Calculated properties

With a mean-field microkinetic model on r2SCAN+rVV10//rev-vdW-DF2 (worse than guessing on published processes), we obtain for thermal ALD growth of CoSi on the Co/Si-terminated (100) surface of CoSi from cobalt N,N'-dimethylacetamidinate, Co(Me-amd)2, followed by SiH3Cl (doses: 10 Pa for 2 s then 100 Pa for 10 s, with 5 s purges, Me-amd: N,N'-dimethylacetamidinate) (remark: this model missed its lab check; growth from the precursor alone may be false; the precursor already loosens a ligand as it lands; the model has no sink for the precursor's carbon, so any that stays limits growth; the precursor may be bound too weakly, as this method favours another spin; the slab's lower magnetic state isn't used; unlimited, CVD-like growth from an endless supply of gas, off the film's composition, with solid C favoured; the amount may depend on the film's assumed reach) a net growth per cycle (GPC) of Co at 200 °C of 12 atoms/nm² and a net growth per cycle (GPC) of Si at 200 °C of 25 atoms/nm². With a mean-field microkinetic model on RPBE//rev-vdW-DF2 (worse than guessing on published processes), we obtain for the CoSi2 film grown by thermal ALD from sequential Co(CH2CHCH2)(CO)3 and SiH3N(CH3)2 exposures, in that order, on Si-terminated CoSi2(111) (doses: 10 Pa for 2 s then 100 Pa for 10 s, with 5 s purges) (remark: this model missed its lab check; growth from the precursor alone may be false; the model has no sink for the precursor's carbon, so any that stays limits growth; no growth of CoSi2; that may be false, as this functional puts deposition too far uphill) a net growth per cycle (GPC) of Co at 400 °C of 0.00 atoms/nm² and a net growth per cycle (GPC) of Si at 400 °C of 0.00 atoms/nm².